ScInN2 [Pmn21]
functional: r²SCAN
remark: without LO-TO splitting
ω_max(Γ): 626 cm-1